Computed values

With HSE06 on r2SCAN geometries, we obtain for a Ga atom (bonded to 4 O; 3.56 Å from the defect) at interstitial H (charge +1; as a hydroxyl; nearest metals Zn at 2.4 Å, Zn at 2.6 Å, In at 2.7 Å, Ga at 3.0 Å and In at 3.0 Å) in InGaZnO4 quenched into the amorphous state at 270 K ps⁻¹ (remark: such values missed their lab check; a learned potential made the glass; includes a lasting rearrangement of the glass) a ⁷¹Ga quadrupolar coupling constant C_Q of -22.8 MHz.